DFT results

formula, symmetry, case, functional, remark, result
monoclinic O2Zr, -, "Ni-for-Zr substitution, charge -1, spin 1/2, about C1 symmetry, nucleus: Zr with 7 O at 2.05 to 2.30 Å, 3.8 Å from the atom with the most spin", r2SCAN on HSE06 geometries, not checked against measurements, quadrupole coupling eQVzz/h of ⁹¹Zr -27.4 MHz
ordered Hf0.5Zr0.5O2, #7, "La-for-Hf substitution paired with a Ta-for-Hf substitution, polar orthorhombic phase, Hf and Zr in alternate (001) planes, charge -1, spin 1/2, about C1 symmetry, nucleus: Zr with 7 O at 2.04 to 2.26 Å, 3.45 Å from the atom with the most spin", DD-PBE0 on HSE06 geometries, "not checked against measurements; the sign means little, as η is near 1", quadrupole coupling eQVzz/h of ⁹¹Zr 18.8 MHz
ZrSiO4, I41/amd, "F on O's site next to a vacancy of O, charge 0, spin 1/2, about Cs symmetry, nucleus: Zr with 7 O at 2.10 to 2.29 Å, 3.01 Å from the atom with the most spin", hybrid DFT (HSE06), not checked against measurements; this charge is never the stable one, quadrupole coupling eQVzz/h of ⁹¹Zr -29.4 MHz; field-gradient asymmetry η 0.52
monoclinic HfO2, P21/c, "F on O's site next to Zr on Hf's site, charge 0, spin 1/2, on the O site with 3 Hf at a mean 2.08 Å, about C1 symmetry, nucleus: Zr with 6 O at 2.13 to 2.27 Å and 1 F at 2.22 Å, part of the defect and with the most spin", PBEsol on HSE06 geometries, "not checked against measurements; the sign means little, as η is near 1", quadrupole coupling eQVzz/h of ⁹¹Zr -35.1 MHz